Calculations on trigonal Cd₂O₃Sr (P3̄m1) with AFQMC on the volume (with the RPA's size correction) yield a volume by AFQMC of 14.06 Å³ per atom, a correction by AFQMC to the volume of -1.1 % and a bulk modulus by AFQMC of 140 GPa.
Calculations on tetragonal BeLu₂O₄ (I4/mmm) with AFQMC on the volume (with the RPA's size correction and r²SCAN's curve) yield a volume by AFQMC of 10.05 Å³ per atom and a bulk modulus by AFQMC of 206 GPa.